Computed values

At the r²SCAN level, Sr3DyRhO6 (R-3c, rhombohedral) shows a static relative permittivity of 13.3.